{"compound": "Fe", "system": "(111)-oriented film, ≈8 Å thick, Fe → Ru substitution at the outermost Fe sites", "method": "DFT (PBEsol)", "N(E) within ~0.2 eV of EF [states/eV per atom]": 1.190, "spin polarization near EF [%]": 7.44, "maximum spin magnetic moment on a single atom [μB]": 1.291}
{"compound": "AgCuAl2", "space_group": "Imm2", "method": "PBE+D4", "N(E) within ~0.2 eV of EF [states/eV per atom]": 0.256, "Fermi velocity averaged over the Fermi surface [10⁵ m/s]": 9.073}
{"compound": "PbO-type FeTe", "system": "2D form, 1L", "method": "DFT-LDA", "remark": "doubtful", "N(E) within ~0.2 eV of EF [states/eV per atom]": 0.677, "spin polarization near EF [%]": -32.76}
{"compound": "fcc Ru", "method": "RPBE", "N(E) within ~0.2 eV of EF [states/eV per atom]": 1.060, "Fermi velocity averaged over the Fermi surface [10⁵ m/s]": 6.943}